[GW (G0W0@r2SCAN)] R-Nb2O5 (space group C2/m), uniaxial [010] strain of +2%, laterally clamped: calculated min. direct gap = 4.412 eV; vs observed: unstrained Nb2O5 (orthorhombic, Pbam): band gap 3.5 eV
[PBEsol] NiNbTa (space group Ima2): atomic volume = 15 Å^3/atom
[r2SCAN+D3(BJ)] CuBC4N4 (space group P-43m): lowest ω_opt(Γ) (< 0 if imaginary) = 77.56 cm⁻¹, ε_∞ (isotropic average) = 3.141, directionally averaged long-wavelength refractive index = 1.772, birefringence Δn (n_e − n_o) = 0.000
[PBEsol] Hg5Se4Te (space group R3m): lowest ω_opt(Γ) (< 0 if imaginary) = 15.85 cm⁻¹
[PET-OMat-S (machine-learned potential)] Sn4Ag (space group I4/mmm) (remark: without LO-TO splitting): highest phonon wavenumber at q = 0 (without LO–TO splitting) = 107 cm⁻¹
[r²SCAN] Zn4SeS2Te (space group I-4), +1% (100) biaxial strain: lowest ω_opt(Γ) (< 0 if imaginary) = 74.42 cm⁻¹, ε_∞ (isotropic average) = 6.353, directionally averaged long-wavelength refractive index = 2.521
[r2SCAN+rVV10] Ni2LaMgP2 (space group P-3m1): density of states within about 0.2 eV of the Fermi energy = 0.467 states/eV per atom
[PBEsol] Ti5TaIr2 (space group P-4m2): density of states within about 0.2 eV of the Fermi energy = 1.212 states/eV per atom